First-principles data

Task: estimate the r2SCAN result for the (20-21) surface of KAgF2 [P63/mmc].
Answer: surface energy 0.32 J/m2

Task: estimate the r2SCAN result for a LiAl2TaW2N6(001) slab [Cmcm] (remark: may be polar).
Answer: surface energy 3.74 J/m2

Task: estimate the r2SCAN+rVV10 result for a MgRh3Be(100) slab [Pm-3m] (remark: perhaps lowered by a distortion).
Answer: surface energy 1.34 J/m2

Task: estimate the r2SCAN+rVV10 result for a Ba2Pt(001) slab [Pnma].
Answer: surface energy 0.31 J/m2

Task: estimate the r2SCAN result for a CeThO4(0001) slab [R-3m].
Answer: surface energy 0.89 J/m2

Task: estimate the r2SCAN result for the (101) surface of CsNbN2 [I-42d] (remark: may be polar).
Answer: surface energy 1.21 J/m2

Task: estimate the r2SCAN result for a HfSnO4(100) slab [Pmma].
Answer: surface energy 1.23 J/m2

Task: estimate the r2SCAN result for the (0001) surface of Mn2GeO6 [P-31m] (remark: may be polar).
Answer: surface energy 1.98 J/m2

Task: estimate the r2SCAN+rVV10 result for a TaTe2I2(111) slab [C2/m].
Answer: surface energy 0.18 J/m2

Task: estimate the r2SCAN result for a Ti2Ni3Sb3(100) slab [Imm2] (no spin).
Answer: surface energy 1.39 J/m2

Q: What does r2SCAN give for the (001) surface of orthorhombic CaTiO3 [Pnma]?
A: The surface energy is 1.13 J/m2.

Task: estimate the r2SCAN result for a HfTi2Ni2(20-3) slab [C2/m] (no spin).
Answer: surface energy 2.07 J/m2

Task: estimate the r2SCAN+rVV10 result for a (11-20)-oriented surface of silicon pyrophosphate (SiP2O7) [P63/m].
Answer: surface energy 1.13 J/m2

Q: What does r2SCAN give for the (010) surface of YMoN3 [C2/c]?
A: The surface energy is 1.14 J/m2.

Task: estimate the r2SCAN result for the (0001) surface of AlRhO3 [P63/mmc] (remark: may be polar).
Answer: surface energy 2.06 J/m2

Task: estimate the r2SCAN result for a LiLa2AsO6(10-14) slab [R-3].
Answer: surface energy 1.10 J/m2

Task: estimate the r2SCAN+rVV10 result for a (012)-oriented surface of tellurium chloride pentafluoride (TeClF5) [P1].
Answer: surface energy 0.11 J/m2

Task: estimate the r2SCAN result for a Sr3Ge2Te6(01-12) slab [R-3c].
Answer: surface energy 0.21 J/m2

Q: What does r2SCAN give for the (100) surface of Zr2Ir [I4/mcm]?
A: The surface energy is 1.96 J/m2.

Task: estimate the r2SCAN result for the (110) surface of Ti2Pd5 [C2/c].
Answer: surface energy 1.67 J/m2

Q: What does r2SCAN+rVV10 give for the (111) surface of Cs2InAlF6 [Fm-3m]?
A: The surface energy is 0.27 J/m2.

Q: What does r2SCAN give for a Mg15BeSnSi15As24P8(12-2) slab [P1]?
A: The surface energy is 0.77 J/m2.

Task: estimate the r2SCAN result for a Sc2Os3Al(10-12) slab [P63/mmc].
Answer: surface energy 2.16 J/m2

Task: estimate the r2SCAN result for a K3Hf6N8(0001) slab [P-31m].
Answer: surface energy 0.42 J/m2

Task: estimate the r2SCAN result for a V4Mo3Tc(100) slab [I4/mmm].
Answer: surface energy 3.00 J/m2

Q: What does r2SCAN give for a La4Pt6O19(100) slab [I23]?
A: The surface energy is 1.58 J/m2.

Task: estimate the r2SCAN result for a Ba3Sr4Ge13(12-31) slab [P3].
Answer: surface energy 0.55 J/m2

Q: What does r2SCAN give for the (01-18) surface of CsScSe2 [R3m]?
A: The surface energy is 0.33 J/m2.

Q: What does r2SCAN give for a Ba4Ga8Ge15(100) slab [I-42m]?
A: The surface energy is 0.94 J/m2.

Q: What does r2SCAN+U give for a Ca7Mn8Si17O48(001) slab [P1] (remark: perhaps lowered by a distortion)?
A: The surface energy is 0.85 J/m2.

Q: What does r2SCAN give for a Hf4TlGaPbN2(10-11) slab [P3m1]?
A: The surface energy is 1.22 J/m2.

In experiments on SiC (phase not stated), the mean surface energy is 2.8 J/m² (ceramic).
Task: estimate the r2SCAN result for a 4H-silicon carbide(0001) slab (remark: may be polar).
Answer: surface energy 4.30 J/m2